{"compound": "gas-phase reaction between RuO₄ and SiH₂Cl₂ yielding the addition product RuO₃(SiH₂ClO)Cl", "method": "PBE0-D3(BJ)//ωB97X-D3(BJ)", "remark": "not checked against measurements; a species has a lower, rearranged form", "reaction enthalpy at 298 K [kJ/mol]": 89.8}
{"compound": "Cu₂O(100) with 5.6 bridging OH/nm² (model of native copper oxide)", "system": "reaction [C6H6N]* + Hf(NMe2)4 → NMe2* + [C6H6N]Hf(NMe2)3 (Hf(NMe2)4 = tetrakis(dimethylamido)hafnium) at a full inhibitor layer of aniline (bound by aniline + OH* → C6H6N* + H2O; 4.2 per nm²), less one molecule per cell,, 1.43 nm² supercell", "method": "r2SCAN+rVV10", "remark": "not checked against measurements; in the adsorbed product the ligand only bridges to the surface", "reaction energy (from the separated reactants to the adsorbed products) [eV]": 1.32}
{"compound": "reaction Rh(CH₂CHCH₂)(CO)₂* + H* → Rh(CO)₂* + CH₃CHCH₂* on the Rh(111) surface", "method": "optB88-vdW//rev-vdW-DF2", "remark": "the same calculation in rev-vdW-DF2 missed its lab check; DFT didn't follow the whole path", "activation barrier from the separately adsorbed reactants [eV]": 1.23}
{"compound": "α-As2Te3", "space_group": "C2/m", "system": "interstitial Ru, in the growth that favours it most, with chemical potentials relative to the elements of -1.46 eV for Ru", "method": "r2SCAN+rVV10 with HSE06 band edges", "remark": "a lower state may be missing; the defect may not keep this charge in a larger cell; not checked against measurements", "formation energy with Fermi level at valence band top (charge +3) [eV]": 1.51}
{"compound": "Si₀.₅Ge₀.₅(100)-(2×1) slab with one H adsorbed on each atom of the surface dimers", "system": "reaction Ge-H* + HfCl4 → Ge-HfCl3* + HCl, 1.22 nm² supercell", "method": "ωB97M-V//r2SCAN+rVV10", "remark": "r2SCAN+rVV10 missed its lab check on barriers; one random arrangement of the alloy", "activation barrier (from the adsorbed state) [eV]": 1.63, "transition-state energy (relative to the separated reactants) [eV]": 1.00}
{"compound": "aqueous cleavage of the Si-Si bond of SiH2-SiH2 in the ring SiH2(SiH2)3 (a cluster model of amorphous silicon) by F⁻", "system": "3 additional explicit waters, etchant concentration 1 mol/L, associative mechanism, alternative to the lowest-energy path located", "method": "DLPNO-CCSD(T)/CBS//B3LYP-D4 plus ωB97M-V/SMD solvation", "remark": "this method missed its lab check", "Gibbs energy barrier at 25 °C (largest rise from the reactants or any minimum reached first) [kJ/mol]": 69.2}
{"compound": "(101) surface of non-polar orthorhombic (Pbcn) ZrO2", "system": "with water at a chemical potential of -1.5 eV from a free molecule's energy at 0 K, lowest termination found", "method": "r2SCAN+rVV10", "remark": "this method missed its lab check; the Pbcn crystal isn't quite a minimum", "surface energy [J/m²]": 1.46}
{"compound": "excess Na atom in borophosphosilicate glass with B/Si = 3/14 and P/Si = 2/14", "system": "charge state q = +1, lowest-energy site per supercell, averaged over supercells", "method": "r2SCAN", "remark": "the glass is a bond-switching model", "Bader charge of Na [e]": 0.92, "net spin moment [μB]": 0}
{"compound": "[ZrF(OH)(H₂O)₆]²⁺(aq)", "system": "dodecahedral, S = 0", "method": "B3LYP-D4/C-PCM with 12 explicit outer waters", "mean bond length from Zr to F [Å]": 2.023, "mean bond length from Zr to hydroxide [Å]": 2.025, "mean bond length from Zr to water [Å]": 2.305, "number of hydrogen bonds donated to the outer waters": 12, "number of hydrogen bonds accepted from the outer waters": 3}
{"compound": "silicon–hydrogen bond hydrolysis by liquid water for silicon modeled as a SiH(SiH₃)₂-H cluster", "system": "neat H₂O, associative path, 3 added explicit H₂O", "method": "r2SCAN-D4/SMD//B3LYP-D4", "remark": "this method missed its lab check; in ωB97M-V/SMD it lies below a neighboring minimum, so is no barrier from that side", "Gibbs energy of the first transition state relative to the separated reactants (Si-O forms and 2 H transfers, 25 °C) [kJ/mol]": 106.7}
{"compound": "acid hydrolysis of the Si–N bond in the silicon nitride cluster model Si(NH₂)(OH)₂-NHSiH₃ by H₃O⁺ in aqueous solution", "system": "explicit solvation by 3 further H2O, 1 mol dm⁻³ etchant, by an associative mechanism", "method": "ωB97M-V/C-PCM//B3LYP-D4", "remark": "this method missed its lab check; ωB97M-V's Si-N barriers are far below those from measured etch rates", "Gibbs energy barrier at 25 °C (largest rise from the reactants or any minimum reached first) [kJ/mol]": 29.3, "log10 of the Eyring rate per bond in s⁻¹ (25 °C, 1 mol/L of etchant)": 7.7}
{"compound": "low-density a-InGaZnO₄ model with ρ = 5.24 g·cm⁻³", "system": "In atom (neighbours O at 1.99, 2.03, 2.07 and 2.11 Å; nearest metal Zn at 3.27 Å; 4.49 Å from the defect) at an O vacancy (charge +1; the missing O was bonded to 2 In, 1 Ga and 1 Zn; nearest metals Ga at 1.8 Å, Zn at 2.3 Å, In at 2.4 Å, In at 3.1 Å and Ga at 3.7 Å)", "method": "HSE06 on r2SCAN geometries", "remark": "not checked against measurements; a learned potential made the glass; this method's Ga and In couplings were 30 to 70% too small in two measured radicals; the isotropic part lacks core polarization; this form is never the stable one in HSE06", "isotropic ¹¹⁵In hyperfine coupling [MHz]": 97.0, "principal ¹¹⁵In hyperfine value (smallest in size) [MHz]": 95.0, "principal ¹¹⁵In hyperfine value (middle in size) [MHz]": 96.0, "principal ¹¹⁵In hyperfine value (largest in size) [MHz]": 100}
{"compound": "clean Si(111)-2×2 with adatoms", "system": "band of the scissor of PH2 bonded to Si (one mode per cell) at the reacting site after the step PH3(g) → PH2* + H* (at an adatom and the nearest rest atom (bare Si and bare Si)), cell area 1.5 nm²", "method": "PBEsol", "remark": "not checked against measurements; the product may have lower forms", "infrared intensity (per cell, field normal to the surface) [km/mol]": 0.8}
{"compound": "InAs", "space_group": "P63mc", "system": "inversion domain boundary of Holt's type on (10-10), after sliding sideways from the ideal structure, repeated every 30 Å", "method": "HSE06 on r2SCAN geometries", "remark": "not checked against measurements; the cell has little or no gap", "theoretical band gap narrowing [eV]": 0.227, "valence band edge relative to the perfect crystal's [eV]": 0.192, "conduction band edge relative to the perfect crystal's [eV]": -0.035, "theoretical band gap without the fault [eV]": 0.387}
{"compound": "aluminum nitride", "space_group": "No. 186", "system": "ordered Mn-for-Al substitution (1 per 8 Al sites), hexagonal wurtzite, P3m1-symmetric Al₇MnN₈ cell with no net charge, stretched along [0001], free of lateral and shear stress", "method": "r2SCAN", "strain energy (at 1% tensile strain) [meV/atom]": 0.8, "strain energy (at 2.5% tensile strain) [meV/atom]": 5.4, "strain energy (at 5% tensile strain) [meV/atom]": 21.2, "strain energy (at 7.5% tensile strain) [meV/atom]": 47.4, "strain energy (at 10% tensile strain) [meV/atom]": 85.9, "strain energy (at 12.5% tensile strain) [meV/atom]": 135.4}
{"compound": "adatom on Ir(111)", "system": "reaction Ir(hfac)3* → Ir(hfac)3(g) at the added Ir atom (originally bonded to 3 Ir), 1.59 nm² surface cell", "method": "rev-vdW-DF2//r2SCAN+rVV10", "remark": "not checked against measurements", "desorption energy of the etch product [eV]": 2.58}
{"compound": "4H-silicon carbide", "system": "Va(C), 4H polytype, charge +1, spin 1/2, on the quasi-cubic site of C, about Cs symmetry, nucleus: C with 4 Si at 1.86 to 1.89 Å, 3.74 Å from the atom with the most spin, mean of 2 alike", "method": "PBEsol on HSE06 geometries", "isotropic ¹³C hyperfine coupling a [MHz]": 11.1, "axial ¹³C hyperfine coupling b (A∥ = a + 2b) [MHz]": 2.29, "net spin on the atom (in its Voronoi cell) [electrons]": 0.023}
{"compound": "reaction CH3C(CH2)C(CH3)CH3* → dmbd* + H* on Al-terminated RuAl(100)", "system": "dmbd: 2,3-dimethylbutadiene", "method": "RPBE//rev-vdW-DF2", "activation barrier from the adsorbed reactant [eV]": 1.28}
{"compound": "baddeleyite-type hafnium oxide", "system": "Hᵢ–N(O) complex, charge +1, spin 1/2, on the O site with 3 Hf at a mean 2.08 Å, about C1 symmetry, nucleus: Hf with 6 O at 2.03 to 2.21 Å and 1 N at 2.50 Å, 2.5 Å from the atom with the most spin", "method": "PBEsol on HSE06 geometries", "remark": "this charge is never the stable one; the isotropic part lacks core polarization", "isotropic ¹⁷⁷Hf hyperfine coupling a [MHz]": 3.74, "axial ¹⁷⁷Hf hyperfine coupling b (A∥ = a + 2b) [MHz]": 5.47}
{"compound": "zircon-type hafnium silicate", "system": "Va(Hf), charge +2, spin 1, about C2 symmetry, nucleus: Si with 4 O at 1.57 to 1.72 Å, 3.37 Å from the atom with the most spin, mean of 2 alike", "method": "DD-PBE0 on HSE06 geometries", "remark": "the state is in doubt; the isotropic part lacks core polarization", "isotropic ²⁹Si hyperfine coupling a [MHz]": 0.32, "axial ²⁹Si hyperfine coupling b (A∥ = a + 2b) [MHz]": -0.21}
{"compound": "CF2 adsorbed on Ru(0001) precovered with 3.9 C per nm²", "system": "1.02 nm² cell", "method": "rev-vdW-DF2", "remark": "the search may have missed a lower arrangement of the layer", "net Bader charge on the adsorbate [e]": -0.41, "work function change on adsorption [eV]": 0.14, "highest harmonic wavenumber of the adsorbate [cm-1]": 1052}
{"compound": "reaction SiCl* + H* → HCl* + Si* on Si-terminated tetragonal MoSi2(112) precovered with 7.3 Si per nm²", "system": "surface cell area 1.24 nm²", "method": "RPBE//rev-vdW-DF2", "remark": "the barrier may be too high, as the path starts above the reactants' lowest state; the surface itself rearranges; the layer rearranges into a lower form than its reference; the search may have missed a lower arrangement of the layer", "energy of the transition state less that on the clean surface, both relative to the gas [eV]": 0.62}
{"compound": "pristine (111) facet of Cu", "system": "ordered monolayer of the phosphonic acid C12H27O3P (R-PO(OH)2 → RPO3H* + ½ H2, R = dodecyl), molecular coverage 4.55 nm⁻², 1 per periodic cell", "method": "optB88-vdW on rev-vdW-DF2 geometries", "remark": "this kind of calculation missed its lab check; such changes were mostly too negative; noisy by about 0.05 eV", "change in work function on coating [eV]": -0.96}
{"compound": "the reaction PF2* → PF* + F* on Al/Rh-terminated RhAl(110)", "method": "harmonic transition-state theory on optB88-vdW//rev-vdW-DF2", "remark": "the same calculation in rev-vdW-DF2 missed its lab check on barriers; the saddle has no imaginary mode on a rigid slab", "log10 of the forward rate constant in s⁻¹ (200 °C)": 10.6, "log10 of the forward rate constant in s⁻¹ (300 °C)": 11.0, "log10 of the forward rate constant in s⁻¹ (400 °C)": 11.3, "log10 of the backward rate constant in s⁻¹ (300 °C, per site at unit coverages)": 8.7}
{"compound": "an extra Ge atom in amorphous TiN", "system": "relaxed from the largest voids, mean over sites", "method": "RPBE on r2SCAN geometries", "remark": "the same calculation in r2SCAN missed its lab check; a learned potential made the glass; other atoms move most in some hops; the glass settled further at some sites; single hops understate the barrier to diffusion", "barrier of the easiest single hop [eV]": 1.03, "solution energy at the easiest hop's saddle (against bulk Ge) [eV]": 2.30}
{"compound": "α-PbO₂-type TiO₂ with 1 La and 1 Ta both substituting for Ti per 16 formula units", "system": "lowest-energy config. found, stress σ = 0, s.g. P1", "method": "r2SCAN+rVV10", "remark": "not checked against measurements; the α-PbO2-type cell is partly reconstructed; the α-PbO2-type cell's phonons weren't tested", "shortest lattice constant [Å]": 4.611, "middle lattice constant [Å]": 4.959, "longest lattice constant [Å]": 5.522, "volume per formula unit [Å³]": 31.56, "largest displacement from an ideal site [Å]": 0.77}
{"compound": "dangling bond on oxygen bridging two hafnium atoms, with hydrogen introduced, near the interface of an amorphous HfO₂ film on a single layer of WSe₂", "system": "at a depth of 1.4 Å in amorphous HfO₂ from interface 2", "method": "r2SCAN+rVV10", "remark": "one site in one model; shallow levels aren't counted; a lower structure may be missing", "stable charge across the gap of monolayer WSe2 [e]": 0.00}
{"compound": "an isolated pair of neutral Li and Ar atoms", "system": "lowest electronic state found, classical scattering by the repulsive part of the potential, by centre-of-mass energy", "method": "scalar-relativistic r2SCAN", "remark": "not checked against measurements", "momentum-transfer cross section (at 100 eV) [Å²]": 1.68, "momentum-transfer cross section (at 300 eV) [Å²]": 0.738, "momentum-transfer cross section (at 1000 eV) [Å²]": 0.273, "momentum-transfer cross section (at 3000 eV) [Å²]": 0.0870}
{"compound": "the gas-phase reaction MoO(OEt)4 → MoO(OEt)3 + OEt", "method": "r2SCAN-D4//PBE0-D3(BJ)", "remark": "not checked against measurements", "bond dissociation enthalpy at 298 K [kJ/mol]": 288.0}
{"compound": "pseudomorphic Ru film on Pd(110)", "system": "2 ML", "method": "r2SCAN+rVV10", "remark": "the program warned about an electronic state; the slab's magnetism may be an artefact", "work function [eV]": 4.49, "shortest distance from the first layer to substrate Pd [Å]": 2.81, "Bader charge per atom of the first layer [e]": 0.10, "magnitude of the top layer's Hirshfeld spin moment per atom [μB]": 0.09, "top layer's d-band centre relative to the Fermi level [eV]": -1.46}
{"compound": "clean (0001) surface of cobalt", "system": "reaction Ru(tmm)(CO)3 → Ru(tmm)(CO)2* + CO* (Ru(tmm)(CO)3 = tricarbonyl(trimethylenemethane)ruthenium) at a full inhibitor layer of 3-hexyne (bound by hexyne → C6H9* + ½ H2; 3.4 per nm²), 1.47 nm² supercell", "method": "r2SCAN+rVV10", "remark": "not checked against measurements; the top may be a constrained point on the way into the layer", "transition-state energy (relative to the separated reactants) [eV]": 2.02, "shift of the transition-state energy by the inhibitor (inhibited less uninhibited surface, each at its best site) [eV]": 4.70}
{"compound": "zinc telluride", "space_group": "No. 216", "system": "interstitial hydrogen at a coherent (111) twin boundary, rotation twin, q = +1", "method": "r2SCAN", "remark": "not checked against measurements", "segregation energy (on the lowest site in the fault, negative if bound, from the side of the polar fault on which the guest's energy is lower) [eV]": -0.022}